First-principles data

At the r2SCAN+rVV10 level, tetragonal (P42/nmc) HfO2 with Si on 6.25% of the cation sites and Sn on 6.25% of the cation sites (stress-free, one quasi-random Hf28Si2Sn2O64 cell) (remark: the tetragonal cell is distorted, and is tetragonal only on average) shows an average Born effective charge of Si of 3.86 e, an average Born effective charge of Hf of 5.19 e, an average Born effective charge of Sn of 4.46 e and an average Born effective charge of O of -2.53 e.